Computed values

We ran GGA-PBEsol on the (11-20) surface of MnHgTe2 (R3m) (4.5 Å film) (remark: not the ground state) and found that its valence band maximum below the vacuum level is 4.50 eV.
As measured, ZnO (P63mc) has an ionisation energy of 7.3 eV (n-type, photoelectric emission). We ran GGA-PBE on a (001)-oriented rock-salt ZnO surface (Fm-3m, no. 225) (4.3 Å film) and found that its valence band maximum below the vacuum level is 5.26 eV.